Task: estimate the PBE+D3(BJ) result for La2Cl3I3 (Amm2, orthorhombic) (under uniaxial strain of +0.75% in the [100] direction).
Answer: E(ε) − E(0) 0.238 meV/atom and uniaxial stress (tension positive) 0.317 GPa

Task: estimate the RPBE result for KGaSe2 (I-42d) (+2.4% biaxial strain in the (001) plane, other dimensions held).
Answer: E(ε) − E(0) 8.575 meV/atom and average in-plane stress (σxx + σyy)/2 (tensile > 0) 1.405 GPa

Task: estimate the DFT (PBE) result for Al5GaP6 (P31m, trigonal) ((0001) plane strained biaxially by +0.8%).
Answer: E(ε) − E(0) 1.522 meV/atom and average in-plane stress (σxx + σyy)/2 (tensile > 0) 1.448 GPa

Task: estimate the PET-MAD-S 1.6 (machine-learned potential) result for orthorhombic tridymite (SiO2) (C2221, orthorhombic) (under uniaxial strain of +1.5% in the [100] direction).
Answer: E(ε) − E(0) 0.492 meV/atom and uniaxial stress (tension positive) 0.726 GPa

Q: What does rigid-ion Morse (force field) give for GeSi2O6 (C2, monoclinic) (under biaxial strain of -2.4% in the (001) plane, other dimensions fixed)?
A: The E(ε) − E(0) is 3.967 meV/atom and the average in-plane stress (σxx + σyy)/2 (tensile > 0) is -2.042 GPa.

Q: What does PET-MAD-S 1.6 (machine-learned potential) give for HfCoNiSi2 (I-4m2) (-2.4% biaxial strain in the (001) plane, other dimensions held)?
A: The E(ε) − E(0) is 19.51 meV/atom and the average in-plane stress (σxx + σyy)/2 (tensile > 0) is -10.59 GPa.

Q: What does SevenNet-l3i5 (machine-learned potential) give for Cs2AgYCl6 (Fm-3m, cubic) ((001) plane strained biaxially by -1%)?
A: The E(ε) − E(0) is 0.621 meV/atom and the average in-plane stress (σxx + σyy)/2 (tensile > 0) is -0.324 GPa.

Q: What does Stillinger-Weber (force field) give for Zn2SSe (P3m1, trigonal) (under uniaxial strain of -1% in the [0001] direction)?
A: The E(ε) − E(0) is 0.604 meV/atom and the uniaxial stress (tension positive) is -0.926 GPa.

Q: What does r2SCAN meta-GGA give for calcite-type AlBO3 ((0001) plane strained biaxially by +3%)?
A: The E(ε) − E(0) is 26.62 meV/atom and the average in-plane stress (σxx + σyy)/2 (tensile > 0) is 17.09 GPa.

Task: estimate the MACE-MPA-0 (machine-learned potential) result for Ge5SiN8 (Pm, monoclinic) (under uniaxial strain of +0.5% in the [010] direction).
Answer: E(ε) − E(0) 0.297 meV/atom and uniaxial stress (tension positive) 1.550 GPa

Q: What does PET-OMat-S (machine-learned potential) give for Sc2V2GeSi (P4mm, tetragonal) (under uniaxial strain of +1% in the [100] direction)?
A: The E(ε) − E(0) is -0.052 meV/atom and the uniaxial stress (tension positive) is -0.112 GPa.

Task: estimate the PET-OMAD-S+D3(BJ) (machine-learned potential) result for GaAlN2 (P3m1, trigonal) ((0001) plane strained biaxially by -2%).
Answer: E(ε) − E(0) 12.17 meV/atom and average in-plane stress (σxx + σyy)/2 (tensile > 0) -9.366 GPa

Q: What does DFT-LDA give for PbSnSSe (Pmm2, orthorhombic) ((001) plane strained biaxially by -0.75%)?
A: The E(ε) − E(0) is 1.020 meV/atom and the average in-plane stress (σxx + σyy)/2 (tensile > 0) is -0.860 GPa.

Task: estimate the DFT (PBE) result for Sc4InN5 (R-3m, rhombohedral) ((0001) plane strained biaxially by -2%) (remark: doubtful).
Answer: E(ε) − E(0) 14.19 meV/atom

Q: What does DFT (PBE) give for Mg3ZnO4 (R3m, rhombohedral) ((0001) plane strained biaxially by +1%)?
A: The E(ε) − E(0) is 1.987 meV/atom and the average in-plane stress (σxx + σyy)/2 (tensile > 0) is 3.481 GPa.

Q: What does GFN1-xTB (tight binding) give for CoNi4Si10 (I4/mmm, tetragonal) ((001) plane strained biaxially by +2%)?
A: The E(ε) − E(0) is 1.702 meV/atom and the average in-plane stress (σxx + σyy)/2 (tensile > 0) is 0.813 GPa.